According to GGA-PBEsol, a Si(Ge)^0 center (next to 3 Ge and 1 Si) in Ge2Si (space group P3m1) (24-atom supercell under +4.5% (0001) biaxial strain ({111} of the parent cubic lattice)) has an average outward breathing displacement of the defect's nearest neighbours of -0.036 angstrom and a maximum host-atom displacement of 0.040 angstrom.
At the GGA-PBEsol level, an Al(Nb)^0 center (11-fold site) in AlNb2 (space group P6_3/mmc) (supercell of 36 atoms) shows an average outward breathing displacement of the defect's nearest neighbours of -0.028 angstrom and a maximum host-atom displacement of 0.044 angstrom.
According to GGA-PBE, a V(Zn)^0 center in zinc monoxide (supercell of 36 atoms) has an average outward breathing displacement of the defect's nearest neighbours of 0.216 angstrom and a maximum host-atom displacement of 0.280 angstrom.
According to GGA-PBEsol, a neutral Sn-on-Ge antisite in GeSiCSn (space group P3m1) (36-atom cell) has an average outward breathing displacement of the defect's nearest neighbours of 0.109 angstrom and a maximum host-atom displacement of 0.147 angstrom.
According to GGA-PBEsol, a V(Ga)^0 center in Ga2AlN3 (space group Imm2) (supercell of 30 atoms) has an average outward breathing displacement of the defect's nearest neighbours of 0.185 angstrom and a maximum host-atom displacement of 0.188 angstrom.
At the GGA-PBEsol level, a V(In)^0 center (site 2 of 3) in In3Al2As4Sb (space group Cm) (supercell of 30 atoms) shows an average outward breathing displacement of the defect's nearest neighbours of -0.432 angstrom and a maximum host-atom displacement of 0.490 angstrom.
At the GGA-PBE level, a V(Br)^0 center in ordered KCl0.6Br0.4 (space group C2/m) (supercell of 30 atoms) shows an average outward breathing displacement of the defect's nearest neighbours of -0.013 angstrom and a maximum host-atom displacement of 0.023 angstrom.
According to GGA-PBE, a V(O)^0 center (next to 6 Mg) in Mg5ZnO6 (space group C2/m) (supercell of 24 atoms) has an average outward breathing displacement of the defect's nearest neighbours of 0.013 angstrom and a maximum host-atom displacement of 0.017 angstrom.
According to GGA-PBEsol, a neutral Li-on-Zr antisite in LiYHfZr (space group P3m1) (36-atom cell) has an average outward breathing displacement of the defect's nearest neighbours of -0.024 angstrom and a maximum host-atom displacement of 0.111 angstrom.
According to GGA-PBE, a V(Pb)^0 center in PbGe (space group F-43m) (supercell of 32 atoms) has an average outward breathing displacement of the defect's nearest neighbours of -0.930 angstrom and a maximum host-atom displacement of 3.145 angstrom.
At the LDA level, a V(Co)^0 center in Co3NiSi8 (space group Pm-3m) (supercell of 24 atoms) shows an average outward breathing displacement of the defect's nearest neighbours of -0.028 angstrom and a maximum host-atom displacement of 0.029 angstrom.
At the GGA-PBE level, a V(In)^0 center (site 1 of 3) in ordered In1.5Al0.5O3 (space group R3) (supercell of 40 atoms) shows an average outward breathing displacement of the defect's nearest neighbours of 0.179 angstrom and a maximum host-atom displacement of 0.389 angstrom.
According to GGA-PBEsol, a neutral W vacancy in WP (space group I41md) (36-atom cell) has an average outward breathing displacement of the defect's nearest neighbours of -0.087 angstrom and a maximum host-atom displacement of 0.115 angstrom.
According to PBE+D3(BJ), a neutral Bi vacancy (site 3 of 8) in Bi4Se3Te3 (space group Pm) (40-atom cell) has an average outward breathing displacement of the defect's nearest neighbours of -0.008 angstrom and a maximum host-atom displacement of 0.916 angstrom.
According to GGA-PBEsol, a V(Al)^0 center (next to 3 Al, 3 Cu, 2 Ni and 3 Pt) in PtNiCuAl2 (space group P3m1) (supercell of 30 atoms) has an average outward breathing displacement of the defect's nearest neighbours of -0.032 angstrom and a maximum host-atom displacement of 0.143 angstrom.
According to LDA, a V(Li)^0 center in LiTiPO5 (space group Pnma) (supercell of 32 atoms) has an average outward breathing displacement of the defect's nearest neighbours of 0.097 angstrom and a maximum host-atom displacement of 0.143 angstrom.
According to r²SCAN, an As(Se)^0 center in thallium arsenic selenide (space group R3m) (supercell of 28 atoms) has an average outward breathing displacement of the defect's nearest neighbours of -0.015 angstrom and a maximum host-atom displacement of 0.096 angstrom.
According to GGA-PBE, a V(S)^0 center (next to 3 Sn) in ZrSn3S8 (space group R-3m) (supercell of 24 atoms) has an average outward breathing displacement of the defect's nearest neighbours of 0.061 angstrom and a maximum host-atom displacement of 0.577 angstrom.
At the GGA-PBE level, a neutral P-on-Al antisite (site 1 of 5) in In2Al5PAs6 (space group P1) (28-atom cell) shows an average outward breathing displacement of the defect's nearest neighbours of 0.049 angstrom and a maximum host-atom displacement of 0.123 angstrom.
At the GGA-PBE level, a neutral Ge vacancy in Ti2SiGe (space group Pmmm) (32-atom cell) shows an average outward breathing displacement of the defect's nearest neighbours of -0.042 angstrom and a maximum host-atom displacement of 0.099 angstrom.
At the r2SCAN+rVV10 level, a V(Pt)^0 center in PtPdTe4 (space group P2_1/c) (supercell of 24 atoms) shows an average outward breathing displacement of the defect's nearest neighbours of 0.000 angstrom and a maximum host-atom displacement of 0.096 angstrom.
At the LDA level, a V(N)^0 center (next to 3 Ga and 1 In) in ordered In0.5Ga0.5N (space group P3m1) (supercell of 36 atoms) shows an average outward breathing displacement of the defect's nearest neighbours of 0.016 angstrom and a maximum host-atom displacement of 0.369 angstrom.
At the GGA-PBE level, a neutral P vacancy in InGaPSb (space group P2221) (32-atom cell) shows an average outward breathing displacement of the defect's nearest neighbours of 0.132 angstrom and a maximum host-atom displacement of 0.708 angstrom.
According to PBE+D3(BJ), a V(W)^0 center in TaNbW2Se8 (space group P-6m2) (supercell of 36 atoms) has an average outward breathing displacement of the defect's nearest neighbours of 0.014 angstrom and a maximum host-atom displacement of 0.064 angstrom.
According to r²SCAN, a V(Ba)^0 center in Ba2SrWO6 (space group R-3) (supercell of 30 atoms) has an average outward breathing displacement of the defect's nearest neighbours of 0.178 angstrom and a maximum host-atom displacement of 0.283 angstrom.
According to GGA-PBE, a V(Au)^0 center (site 3 of 3) in AgCuAu3Sn3 (space group Pm) (supercell of 32 atoms) has an average outward breathing displacement of the defect's nearest neighbours of -0.234 angstrom and a maximum host-atom displacement of 0.741 angstrom.
At the GGA-PBE level, a neutral Al vacancy (site 2 of 8) in Al8P7As (space group R3m) (48-atom cell) shows an average outward breathing displacement of the defect's nearest neighbours of -0.046 angstrom and a maximum host-atom displacement of 0.085 angstrom.
At the r2SCAN+D3(BJ) level, a neutral Zr vacancy (next to 6 Se) in Zr2Pt3S3Se7 (space group P3m1) (45-atom cell) shows an average outward breathing displacement of the defect's nearest neighbours of -0.049 angstrom and a maximum host-atom displacement of 0.217 angstrom.
According to GGA-PBEsol, a V(F)^0 center in thallium fluorosilicate (space group Fm-3m) (supercell of 36 atoms) has an average outward breathing displacement of the defect's nearest neighbours of 0.104 angstrom and a maximum host-atom displacement of 0.104 angstrom.
According to r²SCAN, an Al(Si)^0 center in SrAlSi (space group P-6m2) (supercell of 24 atoms) has an average outward breathing displacement of the defect's nearest neighbours of 0.025 angstrom and a maximum host-atom displacement of 0.025 angstrom.
According to GGA-PBEsol, a P(In)^0 center in indium monophosphide (supercell of 32 atoms) has an average outward breathing displacement of the defect's nearest neighbours of -0.117 angstrom and a maximum host-atom displacement of 0.117 angstrom.
According to GGA-PBEsol, a V(Ga)^0 center in In2GaP3 (space group Imm2) (supercell of 30 atoms) has an average outward breathing displacement of the defect's nearest neighbours of -0.217 angstrom and a maximum host-atom displacement of 0.288 angstrom.